Within r²SCAN+rVV10, wurtzite ZnO with Ca on 25% of the cation sites ((0001) film at -2% biaxial strain, one quasi-random Zn36Ca12O48 cell) is found to have a volume per cation of 25.28 Å3, a lattice constant ratio (c/a) of 1.620, an average internal cell parameter u, in units of c of 0.3799 and an in-plane film stress, averaged over the two in-plane directions (tensile > 0) of -2.7 GPa.
Within HSE06, the W interstitial (W_i) in GaAs (gallium arsenide) (spin-polarized, total moment 1 μB at charge state +1 and 0 μB at charge state 0) is found to have a transition level ε(0/+) measured from the VBM of 0.94 eV and a transition level ε(0/+) measured down from the CBM of 0.41 eV.
An O atom (bonded to 2 In and 2 Zn; to 2 In and 3 Zn without the defect; 3.31 Å from the defect) at an O vacancy with one H 2.4 Å away (charge -1; as H on metal; the missing O was bonded to 2 In and 2 Zn; the metals nearest to the vacant site are In at 1.8 Å, Zn at 2.2 Å, In at 2.4 Å, Zn at 2.4 Å and Zn at 3.5 Å) in amorphous ternary oxide containing indium and zinc in a mole ratio of 1 to 2 was studied in r2SCAN (remark: such values missed their lab check; a learned potential made the glass; it may ionize in a larger cell; metals trap two of the electrons, and in HSE06 such forms are almost never as stable as charge +1), where its nuclear quadrupole coupling constant C_Q of ¹⁷O equals 3.00 MHz and its EFG asymmetry parameter η equals 0.38.
Within r²SCAN+rVV10, a Zr atom (bonded to 4 Cl, and to 2 F of the surface) of intact adsorbed ZrCl4 on silicon (100) surface in the 2×1 reconstruction with one fluorine atom bonded to each dimer atom (adsorbate coverage of 0.85 per nm²) (remark: at best metastable, as a reacted form is lower) is found to have a shortest Zr–Cl bond length of 2.32 Å, a longest Zr-Cl bond distance of 2.36 Å, a minimum Zr–F bond distance to the substrate of 2.65 Å, a maximum Zr–F bond distance to the substrate of 2.68 Å and a height relative to the topmost heavy atom of the surface before adsorption of 1.5 Å.
An N atom (bonded to 2 C and Zr, and to Hf of the surface) of intact adsorbed ZrCp(NMe2)3 on fluorinated (-111) facet of m-HfO2 (θ_F = 18.3 nm⁻²) (adsorbate coverage of 0.76 per nm²) was studied in r²SCAN+rVV10 (remark: the surface is metastable, as it has a lower form; partly dissociated, with a bond stretched by over 18%; a bond of the surface opens), where its shortest N–C bond length equals 1.48 Å, its longest N-C bond distance equals 1.49 Å, its bond length d(N-Zr) equals 2.46 Å, its distance from adsorbate N to the bonded surface Hf atom equals 2.15 Å and its height relative to the topmost heavy atom of the surface before adsorption equals 1.5 Å.
Within LAK on r²SCAN geometries, a Ga atom (bonded to 4 O; 3.63 Å from the defect) at an O vacancy holding one H (charge +1; as H on metal; the missing O was bonded to 1 In and 2 Ga; nearest metals Ga at 1.9 Å, In at 2.3 Å, Ga at 2.5 Å, Ga at 2.8 Å and Ga at 3.5 Å) in amorphous ternary oxide containing indium and gallium in a mole ratio of 1 to 2 (remark: such values missed their lab check; a learned potential made the glass) is found to have a ⁷¹Ga NMR quadrupolar coupling parameter C_Q of -16.8 MHz.
S diffusing interstitially in tetragonal NbAl3 (niobium trialuminide) (I4/mmm) (at the energy maximum along the 3D migration pathway, 4 Al and 2 Nb around S, host Al pushed off regular sites) was studied in r2SCAN, where its d_min(S-Al) equals 2.06 Å, its d_min(S-Nb) equals 2.42 Å, its shortest distance from S to the ideal lattice position of a remaining Al atom equals 1.43 Å, its d(S–nearest vacant Al site) equals 1.5 Å and its S jump distance equals 1.59 Å.
Within RPBE//r²SCAN+rVV10, the etch step (*N)SiF3 + FNO(g) → *N(NO) + SiF4(g) (FNO breaking the last Si-N back bond; once the site has reacted with 2 HF) on β-Si3N4(0001) with 6.0 NH2 and 6.0 NH per nm² (1.50 nm² cell) (remark: not checked against measurements) is found to have an E_ads of the reactant (negative if bound) of -0.08 eV, an energy of reaction for infinitely separated reactants and products of -1.37 eV, a ΔE_rxn (separated reactants → separated products, best site found) of -1.44 eV, a reaction energy from separated reactants to adsorbed products of -1.07 eV and an energy required to desorb the volatile reaction product of -0.30 eV.